| Crystal | Space group | Functional | Remark | Energy relative to the I-4m2 structure [meV/atom] |
|---|---|---|---|---|
| SnGe | F-43m | DFT-PBEsol | - | -70.92 |
| α-quartz GeO₂ | #154 | DFT-PBEsol | - | -17.68 |
| GeSb₂Se₄ | #166 | PET-OMAD-S (machine-learned potential) | doubtful: it includes the strain energy of another functional's geometry | 97.75 |
| TiVO₄ | #44 | CHGNet 0.3.0 (machine-learned potential) | - | -0.29 |
| PbGe | #186 | PET-MAD-S 1.6 (machine-learned potential) | - | -92.43 |
| SiSn | F-43m | PET-OMat-S (machine-learned potential) | - | -234.9 |